Calculated properties

r2SCAN+rVV10 run on KInP [#12] finished: E_form = -0.52 eV per atom
r2SCAN meta-GGA run on MgGa4Se7 [Imm2] finished: E_form = -0.80 eV per atom